Simulation summary

1. Al4P3Sb in Cm, +1.2% shear strain between [010] and [001]: HSE06@PBE theoretical minimum vertical band gap 1.385 eV
2. cubic RuSi2 in Fm-3m: GGA-PBEsol density 5.848 g/cc, mean nearest-neighbour distance 2.438 angstrom, a-axis length 5.631 angstrom, average distance from the Si site to its 4 nearest neighbors 2.438 angstrom
3. Ca6Sb3Br2Cl in P31m: LAK electron effective mass m* 0.37 m₀
4. Pd3Ir3GeSi2 in P-6: GGA-PBEsol mean density of states in a window of roughly ±0.2 eV centred on E_F 0.670 states/eV per atom
5. monoclinic B3Ga2N3P2 in Cm, under 5 GPa pressure: GGA-PBE electron effective mass m* 0.41 m₀
6. monoclinic CrLi3O6V2 in C2/m: PBE+U atomic volume 9 A^3/atom
7. orthorhombic AlO3Y in Imma: r²SCAN (remark: doubtful: it includes the strain energy of another functional's geometry) total-energy difference E − E_R-3c -1.32 meV/atom
8. cubic CoCu2 in Fm-3m: SevenNet-0 (machine-learned potential) atomic volume 15 A^3/atom
9. trigonal AuBiBrSb in P3m1, under 2 GPa pressure: GGA-PBE theoretical electronic band gap 0.0 eV
10. trigonal LaLuO3 in P3m1, +1.5% uniaxial deformation along [11-20], cell otherwise fixed: GGA-PBEsol (remark: doubtful) ΔE vs. the undeformed cell 1.957 meV/atom
11. greenockite (CdS): HSE06@PBE theoretical minimum vertical band gap 2.125 eV [lab value: band gap 2.4 eV (bulk)]
12. Br2La, nanosheet, in-plane ε_xx = ε_yy = +1%: GGA-PBE mean density of states in a window of roughly ±0.2 eV centred on E_F 1.544 states/eV per atom, ΔE vs. the undeformed cell 1.186 meV/atom, mean in-plane stress (σ_xx + σ_yy)/2 (negative in compression) 0.359 N/m
13. rhombohedral ordered In0.5Al0.5N in R3m: PET-OMat-S (machine-learned potential) atomic volume 13 A^3/atom
14. calcite-type BO3Ti: DFT-LDA mean density of states in a window of roughly ±0.2 eV centred on E_F 0.662 states/eV per atom, spin polarization near the Fermi level 99.00 %, largest local spin magnetic moment μ_spin 0.889 Bohr magnetons
15. rutile TaO2 in P42/mnm: GGA-PBE ΔE_f -2.6 eV per atom
16. monoclinic ordered Hf0.5Zr0.5Se2 in P2_1/m: HSE06@PBE theoretical electronic band gap 1.5 eV